Q: What does HSE06-D3//r2SCAN+rVV10 give for SiMe3(NMe2) adsorbed on amorphous SiO2 with 2.1 OSiMe3 and 2.1 OH per nm² (coverage 0.69 per nm², intact) (remark: not checked against measurements; one small patch, and a learned potential made the glass; the surface is metastable, as it has a lower form)?
A: The adsorption energy (negative if bound) is -0.55 eV.

Q: What does RPBE-D3//r2SCAN+rVV10 give for SOCl2 adsorbed on a β-Si3N4(0001) surface terminated with 6.0 NH2 nm⁻² and 6.0 NH nm⁻² (coverage 0.67 per nm², intact) (remark: not checked against measurements)?
A: The adsorption energy (negative if bound) is -0.81 eV.

Q: What does r2SCAN+rVV10//rev-vdW-DF2 give for CF2O adsorbed on Rh(111) (remark: the same calculation in rev-vdW-DF2 missed its lab check; the slab's lower magnetic state isn't used)?
A: The adsorption energy E_ads (negative = bound) is -0.88 eV and the formation energy w.r.t. H2O(g) + CH4(g) + HF(g) + H2(g) is 2.12 eV.

Task: estimate the HSE06-D3//r2SCAN+rVV10 result for atomic O adsorbed on bare anatase TiO2(001) (coverage 0.78 per nm²) (remark: not checked against measurements; the real surface's reconstruction is left out; a bond of the surface opens).
Answer: adsorption energy (negative if bound) -2.80 eV and energy of adsorption from half an isolated O2 molecule -0.09 eV

Task: estimate the ωB97M-V//r2SCAN+rVV10 result for atomic Cl adsorbed on Si(100)-(2×1), with one Cl on each dimer atom (coverage 0.85 per nm²) (remark: not checked against measurements; a bond of the surface opens).
Answer: adsorption energy (negative if bound) -1.49 eV and energy of adsorption from half an isolated Cl2 molecule -0.24 eV

Task: estimate the vdW-DF2 result for Fe(CO)5 adsorbed on bare Cu(111) (coverage 1.14 per nm², intact) (remark: the same calculation in r2SCAN+rVV10 missed its lab check; at best metastable, as a reacted form is lower in r2SCAN+rVV10).
Answer: adsorption energy (negative if bound) -0.36 eV

Task: estimate the HSE06-D3//r2SCAN+rVV10 result for Sn(NEtMe)4 adsorbed on hydroxylated α-Al2O3(0001), with 15.3 bridging OH per nm² (coverage 0.73 per nm², intact) (remark: not checked against measurements).
Answer: adsorption energy (negative if bound) -1.18 eV

Task: estimate the vdW-DF2 result for BuOH adsorbed on Ru(0001), with a full layer of H in fcc hollows (coverage 0.99 per nm², intact) (remark: not checked against measurements).
Answer: adsorption energy (negative if bound) -0.44 eV

Q: What does r2SCAN+rVV10 give for O2 adsorbed on amorphous HfO2 with 6.7 F per nm² (coverage 0.84 per nm², intact) (remark: not checked against measurements; one small patch, and a learned potential made the glass; the surface is metastable, as it has a lower form)?
A: The adsorption energy (negative if bound) is -0.30 eV.

Task: estimate the r2SCAN+rVV10 result for BMe3 adsorbed on bare Co(0001) (coverage 1.19 per nm², intact) (remark: this method missed its lab check).
Answer: adsorption energy (negative if bound) -0.76 eV

Task: estimate the rev-vdW-DF2 result for MoCl4 adsorbed on Mo(110) with an B precoverage of 23.2 nm⁻² (1.12 nm² cell) (remark: this method missed its lab check on clean surfaces; an adsorbed state may be short-lived).
Answer: adsorption energy E_ads (negative = bound) -3.87 eV

Q: What does optB88-vdW//rev-vdW-DF2 give for IrF6 adsorbed on Ir(211) precovered with 3.7 Al per nm² (1.09 nm² cell) (remark: the same calculation in rev-vdW-DF2 missed its lab check on clean surfaces; the surface itself rearranges; it may split as it lands)?
A: The adsorption energy E_ads (negative = bound) is -5.89 eV.

Q: What does RPA@PBEsol//r2SCAN+rVV10 give for adsorbed O atom on the bare (100) surface of TiN (coverage 0.86 per nm²) (remark: not checked against measurements; a bond of the surface opens)?
A: The adsorption energy (negative if bound) is -5.44 eV.

Q: What does r2SCAN+rVV10//rev-vdW-DF2 give for the Cl adatom on Si-precovered tetragonal MoSi2(112) (Si termination plus 16.9 Si adatoms/nm²) (1.24 nm² cell) (remark: the same calculation in rev-vdW-DF2 missed its lab check on clean surfaces; the surface itself rearranges; the layer rearranges into a lower form than its reference; the layer has a lower arrangement that the search missed)?
A: The adsorption energy E_ads (negative = bound) is -3.97 eV and the change in adsorbate binding energy from the clean surface (positive = weakened, negative = strengthened) is -0.09 eV.

Task: estimate the r2SCAN+rVV10//rev-vdW-DF2 result for atomic Cl adsorbed on Si-terminated C49-TiSi2(021) (axes a < c < b) (remark: the same calculation in rev-vdW-DF2 missed its lab check).
Answer: adsorption energy E_ads (negative = bound) -3.86 eV and reaction energy of formation from gaseous HCl and gaseous H2 -1.59 eV

Task: estimate the RPBE//rev-vdW-DF2 result for NiCp2 adsorbed on Ni-terminated δ-Ni2Si(100) (axes b < a < c) (remark: the same calculation in rev-vdW-DF2 missed its lab check).
Answer: adsorption energy E_ads (negative = bound) -0.43 eV and energy of formation from Ni(s), CH4(g) and H2(g) 13.52 eV

Task: estimate the ωB97M-V//r2SCAN+rVV10 result for SiMe4 adsorbed on Si0.5Ge0.5(100)-(2×1), with one H on each dimer atom (coverage 0.82 per nm², intact) (remark: not checked against measurements; one random arrangement of the alloy).
Answer: adsorption energy (negative if bound) -0.38 eV

Task: estimate the ωB97M-V//r2SCAN+rVV10 result for ZrCl4 adsorbate on the (110) face of fluorinated rutile SnO2, 4.7 terminal F/nm² and 4.7 bridging F/nm² (coverage 0.78 per nm², intact) (remark: not checked against measurements; partly dissociated, with a bond stretched by over 18%; depends on the slab's thickness; a bond of the surface opens).
Answer: adsorption energy (negative if bound) -1.52 eV

Q: What does ωB97M-V//r2SCAN+rVV10 give for CO/GaN(0001) with NH2 and NH3 on the top-layer Ga atoms in a 3:1 ratio (coverage 0.95 per nm², intact) (remark: not checked against measurements; the slab has an unscreened polarization field)?
A: The adsorption energy (negative if bound) is -0.14 eV.

Task: estimate the RPBE-D3//r2SCAN+rVV10 result for MeNH2 adsorbed on bare Ge(100), with buckled dimers (p(2×2)) (coverage 0.78 per nm², intact) (remark: the same calculation in r2SCAN+rVV10 missed its lab check).
Answer: adsorption energy (negative if bound) -1.09 eV

Q: What does optB88-vdW//rev-vdW-DF2 give for PtO2 adsorbed on Pt(111) (remark: the same calculation in rev-vdW-DF2 missed its lab check)?
A: The adsorption energy E_ads (negative = bound) is -2.96 eV and the energy of formation from Pt(s), H2O(g) and H2(g) is 2.98 eV.

Task: estimate the optB88-vdW//rev-vdW-DF2 result for CH3CH(CH3)CH3 adsorbed on Mo/N-terminated β-Mo2N(001) (remark: the same calculation in rev-vdW-DF2 missed its lab check).
Answer: adsorption energy E_ads (negative = bound) -0.63 eV and reaction energy of formation from gaseous CH4 and gaseous H2 1.27 eV